We ran r²SCAN on a neutral O vacancy (next to 1 Ge and 2 Si) in GeSiO4 [P-421m] (24-atom cell) and found that its average displacement of first-nearest-neighbor atoms away from the defect site is -0.043 Å and its maximum displacement of a host atom from its unrelaxed position is 0.437 Å.

We ran HSE06+D3(BJ) on a P dopant on a Se site (6-fold site) in monoclinic Bi₈Se₃ [C2/m] (1 in 9) (remark: doubtful: it includes the strain energy of another functional's geometry) and found that its ΔE_sub is 0.98 eV.

When the (11-20) surface of CdHgZn3Te5 [R3m] (8.8 Å film) is calculated with HSE06, the ionisation energy is 5.68 eV.

We ran r²SCAN on tetragonal Fe₃PtPdNi₃ [P4mm] and found that its a is 3.649 Å and its unit cell dimension c is 7.447 Å.

We ran HSE06 on the neutral C vacancy (site 1 of 2) in orthorhombic ZrNb₂C₃ [Immm] (30-atom cell) and found that its density of states within about 0.4 eV of the Fermi energy is 0.254 states/eV per atom.

We ran optB86b-vdW on a Ba dopant on an Y site in A-type yttria (1 in 18) (remark: doubtful: the moment doesn't fit the electron count, so bands are partly filled on this k-mesh) and found that its total spin moment ms of the cell is 0.729 Bohr magnetons and its largest on-site spin moment is 0.076 Bohr magnetons.

When tetragonal magnesium indium selenide [I4̄] is calculated with HISS, the calculated largest eigenvalue gap in the neighborhood of the Fermi level is 2.776 eV and the calculated energy gap between occupied and unoccupied states is 2.776 eV.

When a neutral O interstitial in LiIrBi2O6 [R3] (30-atom cell) is calculated with r²SCAN, the maximum displacement of a host atom from its unrelaxed position is 0.986 Å.

We ran revTPSS on a Br dopant on a Se site (site 2 of 4) in monoclinic Ti₃Te₂Se₂ [Pm] (25% Br) and found that its density of states within about 0.4 eV of the Fermi energy is 0.699 states/eV per atom.

We ran r²SCAN on Zn3CdSSeTe2 [Amm2] (remark: doubtful: it includes the strain energy of another functional's geometry) and found that its formation enthalpy is -0.67 eV atom⁻¹.

We ran HSEsol on an Al dopant on a Zn site in tetragonal Ni₄Cu₃Zn [I4/mmm] (1 in 4) and found that its density of states within about 0.4 eV of the Fermi energy is 0.324 states/eV per atom.

We ran GGA-PBEsol on a Na dopant on a Sr site (8-fold site) in tetragonal Sr₃Mg₄La [P4/mmm] (1 in 12) and found that its ΔE_sub is 0.57 eV.

We ran HSEsol on orthorhombic tungsten dioxide [Pbcn] and found that its calculated band gap is 0.00 eV.

We ran HSE06 on tetragonal TiWRh₃Co₃ [P4̄m2] and found that its density of states within about 0.4 eV of the Fermi energy is 0.367 states/eV per atom.

When the (001) facet of monoclinic strontium tellurate [P2/c] (10.6 Å film) is calculated with TPSS, the EA is 3.68 eV.

We ran HISS on the (100) surface of MoPt4 [I4/m] (9.3 Å film) and found that its work function φ is 5.28 eV.

We ran GGA-PBEsol on Ni2ZrGe2 [I4/mmm] and found that its softest optical mode frequency at q = 0 (negative if unstable) is 110.8 cm^-1.

When a (001) film of Y₄Ga₂N (about 15 Å thick (on the ordered crystal's own axes), with Sc for the outermost Y) is calculated with r²SCAN, the work function φ is 3.04 eV.

We ran HSE06 on the (100) surface of Zn5S2Te3 [I-4m2] (6.2 Å film) (remark: doubtful: the cells may differ in a second way, such as a distortion that only some of them made, so their differences needn't come from the stated change) and found that its EA is 3.35 eV.

We ran vdW-DF-C09 on the (100) surface of Pt2NiCu3 [C2/m] (11.7 Å film) and found that its work function φ is 4.75 eV.

We ran GGA-PBEsol on trigonal Cs₂SrMnBr₆ [P3̄m1] and found that its elastic stiffness c44 is 3.27 GPa, its largest on-site spin moment is 4.475 Bohr magnetons, its ν_VRH is 0.258, its polycrystalline longitudinal sound velocity is 2.046 km/s, its shear sound speed (polycrystalline) is 1.169 km/s and its θD from the mean sound velocity is 116.4 K.

We ran GGA-PBEsol on the (101̄0) facet of hexagonal TaCrAlC [P6₃mc] (12.9 Å film) and found that its density of states within about 0.2 eV of the Fermi energy is 0.688 states/eV per atom, its spin polarization around the Fermi energy is 8.50 % and its largest on-site spin moment is 1.999 Bohr magnetons.

When neutral vanadium on the Nb site (site 2 of 2) in orthorhombic Nb₂WVS₈ [Pmm2] (24-atom cell) is calculated with HLE17, the spin polarization around the Fermi energy is -45.68 % and the largest on-site spin moment is 1.877 Bohr magnetons.

When the (112̄0) facet of hexagonal LiBa₂AgP₂ [P6̄m2] (6.7 Å film) is calculated with HSE06, the surface energy is 0.78 J/m².

When triclinic CuAgSiSe₃ [P1] is calculated with r²SCAN, the density ρ is 5.342 g/cm^3, the average nearest-neighbor distance is 2.359 Å, the mean nearest-neighbour (NN) distance of copper for a coordination number of 4 is 2.398 Å and the mean nearest-neighbour (NN) distance of silver for a coordination number of 4 is 2.645 Å.

When orthorhombic TaAg₅Pt₃ [Imm2] is calculated with GGA-PBEsol, the density ρ is 14.97 g/cm^3, the average nearest-neighbor distance is 2.731 Å, the a is 3.991 Å, the lattice parameter b is 8.544 Å, the unit cell dimension c is 8.494 Å and the mean nearest-neighbour (NN) distance of platinum for a coordination number of 12 is 2.837 Å.

We ran HSE03 on monoclinic potassium tetrachloroaurate(III) [P2₁/c] and found that its calculated band gap is 2.43 eV.

When SnSe [P21/m] is calculated with HSE06, the effective mass of electrons is 0.18 mₑ.

We ran PET-OMat-S (machine-learned potential) on a Ru dopant on a Rh site in trigonal RhAuSn₂ [P3̄m1] (1 in 9) and found that its ΔE_sub is 0.91 eV.

We ran GGA-PBEsol on the (110) facet of tetragonal VMoFe₂ [P4/mmm] (3.9 Å film) (remark: doubtful) and found that its average nearest-neighbor distance is 2.362 Å, its slab thickness d between the centres of the outermost atoms is 2.553 Å and its minimum interatomic distance is 2.327 Å.

We ran HSE06 on monoclinic Cr₂In₄SeS₇ [Cm] (remark: doubtful: it includes the strain energy of another functional's geometry) and found that its excess enthalpy over a mechanical mixture of Imma CrIn₂Se₄ and Imma CrIn₂S₄ is 2.172 meV/atom.

When the (001) facet of orthorhombic Ru₄Ni [Immm] (13.1 Å film) is calculated with MACE-MPA-0 (machine-learned potential), the surface energy is 2.47 J/m².